trigonal AlInBaGe2 [P3m1] | WC | average DOS within approximately ±0.2 eV of the Fermi level: 0.138 states/eV per atom
PSeBr [R3m] | rev-vdW-DF2 (remark: without LO-TO splitting) | top zone-centre optical mode: 359 cm⁻¹
trigonal Al6As5Sb [P3m1], using the Ga6As5Sb cell parameters | M06-2X | calculated smallest valence-to-conduction band gap at the same k-point: 3.555 eV
tetragonal AuLiCs2F6 [I4/mmm], +4.5% shear, axes [110] and [001] | r2SCAN meta-GGA | lowest optical phonon frequency at Γ (imaginary shown as negative): 54.99 cm⁻¹ | relative permittivity ε_r (electronic contribution, averaged over directions): 2.572 | mean long-wavelength refractive index: 1.604
tetragonal GaZn2W [P4/mmm] | HSE06 hybrid DFT | formation energy from the elements: 0.2 eV per atom
orthorhombic Zr4TiHf3N2 [Fmmm] | DFT (PBEsol) | average DOS within approximately ±0.4 eV of the Fermi level: 0.862 states/eV per atom | G_H: 79.67 GPa | Young's modulus (Voigt–Reuss–Hill average): 203.2 GPa | largest normal-mode wavenumber at the simulation cell's Brillouin-zone center: 544.6 cm⁻¹ | formation energy referenced to the P4/mmm phases of Hf2Zr2N and Ti2Zr2N: 6.591 meV per atom | Poisson's ratio (Voigt–Reuss–Hill average): 0.275
cubic GaTa6Si [Pm-3] | DFT (PBEsol) | formation energy from the elements: -0.2 eV per atom
AcScF6 [R-3m], at 8 GPa | TASK | calculated band-gap energy: 8.4 eV
Mg6Ga2N [Fm-3m] | MS2 | formation energy from the elements: -0.3 eV per atom
cubic Al4NbLa [F-43m] | r2SCAN meta-GGA (remark: without LO-TO splitting) | top zone-centre optical mode: 420 cm⁻¹
monoclinic Sn2TeSe4S2 [C2] | rVV10 | G_H: 15.51 GPa | Young's modulus (Voigt–Reuss–Hill average): 40.12 GPa | largest normal-mode wavenumber at the simulation cell's Brillouin-zone center: 262.7 cm⁻¹ | formation energy referenced to the P-31m phases of Sn2TeS6 and Sn2TeSe6: 3.069 meV per atom | Poisson's ratio (Voigt–Reuss–Hill average): 0.293
rhombohedral GaCo3Sc2 [R-3m], pressure: 10 GPa | HSE03 | average DOS within approximately ±0.2 eV of the Fermi level: 0.529 states/eV per atom